First-principles data

Zn₂Ni₃Sr (P6/mmm) by r²SCAN -> unscreened Drude ħω_p 4.59 eV, smallest principal Drude plasma energy ħω_p 3.08 eV, position of the lowest plasmon resonance 7.53 eV, plasmonic quality factor −ε_1/ε_2 at 633 nm 0.66, total solar absorptance of an opaque surface 38 %, visible light transmittance of a 10 nm film 38 %